First-principles data

formula  space group  case  theory  remark  mean electron effective mass [m_e]  expt.
Ge2CO6  C222, #21  in the Si2CO6 lattice  DFT-PBE  -  0.51  -
SrMgO2  P4/mmm, #123  -  DFT-r2SCAN  -  0.30  -
MgGeO2  P4mm, #99  -  optB88-vdW  -  0.61  -
HfZrO3S  Pmm2, #25  -  DFT-PBE  doubtful: it relaxed to a cell whose proportions differ from the given one's by over 8%  0.96  -
ordered WSe1.5Te0.5  P3m1, #156  (0001) in-plane biaxial strain of +1%, no out-of-plane cell relaxation  rev-vdW-DF2  doubtful  0.48  -
ZnCdSb2O7  Imma, #74  -  DFT-r2SCAN  -  0.23  -
ordered Ba0.5Ca0.5HfO3  P4/mmm, #123  -  DFT-r2SCAN  -  0.50  -
Pb2CO3Br2  P4/mbm, #127  pressurized to 5 GPa  LAK  -  0.53  -
CaSe  Fm-3m  on the lattice of PbSe  DFT-r2SCAN  -  0.45  -
14H-SiC  P3m1  +0.8% biaxial strain in the (0001) plane  GFN1-xTB (tight binding)  -  0.65  unstrained SiC (α, P63mc): electron mass = 0.6 m_e (averaged effective mass)
ordered MoSe0.75S1.25  Cm, #8  (100) in-plane biaxial strain of -3.6%, no out-of-plane cell relaxation  DFT (LDA)  doubtful  0.46  -
ordered MoS0.5SeTe0.5  P3m1, #156  ε_biax = -1.5% in the (0001) plane  rSCAN  -  0.53  -
ordered GaTe0.5Se0.5  -  2D sheet  DFT (LDA)  -  0.15  -
ZrSiC2  P3m1  -  DFT (LDA)  -  0.72  -
ordered GeS0.125Se0.875  Cm, #8  -  rev-vdW-DF2  -  0.24  -
BAlAsSb  R3m  -  PBE+SOC  -  0.33  -